{"formula": "CeAgSi2", "sg": "Cmcm, no. 63", "xc": "GGA-PBEsol", "DOS near E_F (about ±0.2 eV) [states/eV per atom]": 1.433, "degree of spin polarisation around E_F [%]": 27.51, "largest local spin magnetic moment μ_spin [μB]": 0.242}
{"formula": "Ca2Mg3Y", "sg": "P4/mmm", "case": "(110) surface, 8.1 Å film", "xc": "r²SCAN+D3(BJ)", "DOS near E_F (about ±0.2 eV) [states/eV per atom]": 1.111}
{"formula": "IrRh2NiAl4", "sg": "R-3m", "case": "(10-10) surface, 6.0 Å film", "xc": "HISS", "DOS near E_F (about ±0.2 eV) [states/eV per atom]": 0.198}
{"formula": "Pb2RuBiO6 (001) surface", "sg": "P2_1/c, no. 14", "case": "12.5 Å thin film", "xc": "GGA-PBEsol", "remark": "not the ground state", "DOS near E_F (about ±0.2 eV) [states/eV per atom]": 0.366, "degree of spin polarisation around E_F [%]": 7.13, "largest local spin magnetic moment μ_spin [μB]": 1.364}